{"compound": "CuAu-ordered Ga2SbAs", "space_group": "P-4m2", "method": "LDA", "highest Gamma-point phonon wavenumber of the calculated cell [cm^-1]": 242.9}
{"compound": "Ti2GeO6", "space_group": "C2", "method": "PBEsol", "highest Gamma-point phonon wavenumber of the calculated cell [cm^-1]": 953.0, "energy relative to the composition-weighted average of GeO2 and TiO2 in their P3121 forms [meV atom⁻¹]": 1.108}
{"compound": "AlIn2GaP3As", "space_group": "Cm", "method": "PBE", "highest Gamma-point phonon wavenumber of the calculated cell [cm^-1]": 407.4, "energy relative to the composition-weighted average of In3GaP3As and Al3GaP3As in their Cm forms [meV atom⁻¹]": 0.966}
{"compound": "K10Au2As3P", "space_group": "P3m1", "method": "PET-OMAD-S (machine-learned potential)", "highest Gamma-point phonon wavenumber of the calculated cell [cm^-1]": 320.7, "energy relative to the composition-weighted average of K5AuAs2 and K5AuP2 in their P63/mmc forms [meV atom⁻¹]": 0.140}
{"compound": "BaSrTiSnO6", "space_group": "I-4", "method": "PBE", "highest Gamma-point phonon wavenumber of the calculated cell [cm^-1]": 737.0}
{"compound": "fluorite-type MgF2", "space_group": "Fm-3m", "method": "PBEsol", "highest Gamma-point phonon wavenumber of the calculated cell [cm^-1]": 469.8}
{"compound": "LiH", "space_group": "Fm-3m", "method": "r²SCAN", "highest Gamma-point phonon wavenumber of the calculated cell [cm^-1]": 1067}
{"compound": "MgSnZn4O6", "space_group": "Cm", "method": "SevenNet-l3i5 (machine-learned potential)", "highest Gamma-point phonon wavenumber of the calculated cell [cm^-1]": 514.0}